Calculated properties

Task: estimate the r2SCAN result for the (110) surface of Fe5Al2B (I4/mcm).
Answer: surface energy 1.75 J/m2

Q: What does r2SCAN give for C54 TiSi2 (Fddd) (spin-orbit: if heavy)?
A: The logarithmic mean energy of the phonons that couple in r2SCAN, with any correction for spin-orbit coupling is 30.9 meV and the product of λ and the phonons' mean square energy in r2SCAN, with any correction for spin-orbit coupling is 348 meV².

Q: What does Meep, on r2SCAN+U with the gap of HSE06 give for Cu2LaO4 (C2/c, No. 15)?
A: The wire-grid extinction ratio at 193 nm is 11.6 dB and the wire-grid transmittance at 193 nm is 46 %.

Q: What does r2SCAN+rVV10 give for barium disulfide (C2/c, No. 15)?
A: The energy of formation is -1.69 eV/atom.

Q: What does r2SCAN, with independent particles give for L21 Co2FeGa?
A: The film's extinction coefficient k at 193 nm is 1.54, the film's refractive index n at 193 nm is 1.71 and the thickness for an optical density of 3 at 193 nm is 70 nm.

Q: What does r2SCAN+rVV10, for the best-conducting or the mean polarisation give for Cd8Li3 (R-3m, No. 166)?
A: The energy of the lowest plasmon for the best-conducting or the mean polarisation is 8.58 eV.

Q: What does rev-vdW-DF2 give for yttrium monocarbide (C2/m, No. 12)?
A: The net moment is 0.00 μB/atom.

Q: What does r2SCAN give for MgAlBO4 (Pnma)?
A: The net moment is 0.00 μB/atom.

Q: What does r2SCAN give for Ca3Ni4Sn4 (I-43m)?
A: The largest atomic moment is 0.29 μB, the magnetisation is 0.07 T, the size of the spin polarisation at Fermi level is 22 % and the lead of parallel spins over the best other order is 4 meV per magnetic atom.

Q: What does r2SCAN give for Nd6S8Tm (Fm-3m, No. 225)?
A: The energy of formation is -2.35 eV/atom.

Task: estimate the r2SCAN result for AsNThZn (R-3m, No. 166).
Answer: energy of formation -1.32 eV/atom

Task: estimate the r2SCAN result for antiperovskite La3InN (Pm-3m).
Answer: energy of formation -1.04 eV/atom